First-principles data

low-density amorphous InGaZnO4 (5.53 g/cm³), In atom (with a share of the trapped electrons; neighbours O at 2.11, 2.25, 2.34 and 2.50 Å; nearest metal In at 3.25 Å; 2.19 Å from the defect) at an O vacancy (charge 0; the missing O was bonded to 1 In, 1 Ga and 1 Zn; nearest metals Zn at 2.2 Å, In at 2.2 Å, Ga at 2.6 Å, Zn at 3.2 Å and Zn at 3.3 Å) by r2SCAN ΔSCF (remark: not checked against measurements; a learned potential made the glass; it may ionize in a larger cell) → In 3d binding energy relative to the average for indium in the defect-free film -1.34 eV
amorphous form of In2O3, In atom (with a share of the trapped electrons; neighbours O at 2.17, 2.25, 2.26 and 2.33 Å; nearest metal In at 3.12 Å; 1.92 Å from the defect) at an O vacancy (charge 0; the missing O was bonded to 3 In; nearest metals In at 1.9 Å, In at 2.4 Å, In at 3.1 Å, In at 3.7 Å and In at 3.8 Å) by r2SCAN ΔSCF (remark: not checked against measurements; a learned potential made the glass; the structure isn't a minimum in HSE06; it may ionize in a larger cell; includes a lasting rearrangement of the glass) → In 3d binding energy relative to the average for indium in the defect-free film -0.43 eV
amorphous In-Ga oxide (In:Ga = 1:1), In atom (with a share of the trapped electrons; neighbours O at 2.15, 2.23, 2.31, 2.48, 2.56 and 2.58 Å; nearest metal In at 2.87 Å; 3.04 Å from the defect) at interstitial H (charge -1; as a hydroxyl; nearest metals In at 2.7 Å, In at 2.7 Å, Ga at 2.9 Å, In at 3.0 Å and In at 3.0 Å) by LAK ΔSCF on r2SCAN geometries (remark: not checked against measurements; a learned potential made the glass; metals trap two of the electrons, and in HSE06 such forms are almost never as stable as charge +1; without the cell's charged background, about 0.2 eV higher per unit of positive charge) → In 3d binding energy relative to the average for indium in the defect-free film -0.36 eV
amorphous In-Ga oxide (In:Ga = 2:1), In atom (neighbours O at 2.09, 2.12, 2.17, 2.18, 2.19 and 2.26 Å; nearest metal Ga at 2.87 Å; 2.56 Å from the defect) at interstitial H (charge +1; as a hydroxyl; nearest metals In at 2.6 Å, In at 2.6 Å, In at 2.9 Å, In at 3.2 Å and Ga at 3.4 Å) by HSE06 ΔSCF on r2SCAN geometries (remark: not checked against measurements; a learned potential made the glass; without the cell's charged background, about 0.2 eV higher per unit of positive charge) → In 3d binding energy relative to the average for indium in the defect-free film -0.22 eV
amorphous oxide with a metal composition of In:Ga:Zn = 10:1:1, In atom (neighbours O at 2.05, 2.15, 2.16 and 2.18 Å; H at 1.84 Å; nearest metal In at 3.21 Å; 1.84 Å from the defect) at interstitial H (charge -1; as H on metal; nearest metals In at 1.8 Å, In at 1.9 Å, Ga at 3.1 Å, Ga at 3.3 Å and In at 3.3 Å) by LAK ΔSCF on r2SCAN geometries (remark: not checked against measurements; a learned potential made the glass; usually not the lowest form at this charge; includes a lasting rearrangement of the glass; without the cell's charged background, about 0.2 eV higher per unit of positive charge) → In 3d binding energy relative to the average for indium in the defect-free film -0.19 eV